Simulation summary

Sb2Te3, recoiling Sb atom, tetradymite structure, bonded to 6 Te, 140-atom cell at 0 K, at r2SCAN+rVV10's lattice, kicked about 3° off [10-10], 42° from pointing at a bonded neighbour, on a line that passes 2.1 Å from the Te atom 2.4 Å ahead by r2SCAN molecular dynamics (remark: not checked against measurements; from the kinematics of one head-on collision with a free atom) → minimum Xe ion energy to give the threshold recoil (for any lasting damage) 9.53 eV, minimum electron energy to give the threshold recoil (for any lasting damage) 384 keV